* Al8SiO14 in #26, element: Si: r2SCAN-L change of ²⁹Si's mean shielding with volume 0.04 ppm per %, largest span of ²⁹Si's shielding 44 ppm